Sc2CoGa (P4/mmm) | HSE06 | calculated band gap: 0.00 eV
antiperovskite Sc3InN (Pm-3m), +1% uniaxial strain along [001] | vdW-DF-cx | DOS within ~0.2 eV of E_F: 0.473 states/eV per atom | elastic strain energy: 1.169 meV per atom | applied uniaxial stress (σ > 0 for tension): 2.013 GPa